N_O near the a-HfO₂/a-InGaZn₄O₇ interface, 5.5 Å into the amorphous HfO2 from interface 2, at a site bonded to 4 Hf, Fermi level at the VBM of amorphous InGaZn4O7, against N2 molecules and O2 molecules
functional: r²SCAN
remark: one site in one model; includes a wider rearrangement of the stack; not converged with the cell's size; not checked against measurements
E_f (q = +5): -2.02 eV
E_f (q = +4): -0.62 eV
E_f (q = +3): 0.84 eV
E_f (q = +2): 2.31 eV
E_f (q = +1): 3.92 eV

SiO₂(101) (α-cristobalite), 4.9 nm⁻² single silanols + 2.5 nm⁻² added HCl, one impact of a neutral 25 eV Ar atom, incident along the normal, on a line that passes 1.64 Å from O 0.3 Å below the top and 1.97 Å from H at the top, slab at 0 K, at the moment of the greatest force on the projectile
functional: r2SCAN molecular dynamics
remark: the total energy wasn't well conserved; one trajectory, not a mean
instantaneous projectile kinetic energy: 3.74 eV

β-Ga2O3 (C2/m) with Se on 1.11% of the O sites (6.3×10²⁰ cm⁻³), periodic array of neutral dopants, site beside 3 Ga (1 of them tetrahedral), at the undoped r2SCAN lattice, no spin-orbit coupling
functional: r²SCAN
remark: the same calculation in HSE06 missed its lab check; other states lie between the host-like edges
calculated doping-induced band gap change between the host-like band edges: 0.110 eV

fluorinated (111) facet of bixbyite In₂O₃ carrying 3.4 F per square nanometre, ligand transfer F* + Ga(NMe2)3 → NMe2* + GaF(NMe2)2, which hands NMe2 to a top In atom (originally bonded to 3 O and 3 F), 1.78 nm² cell
functional: r2SCAN+rVV10
remark: its electronic state is in doubt; the product has a lower form
ZPE correction to the reaction energy (separated reactants → separated products): 0.00 eV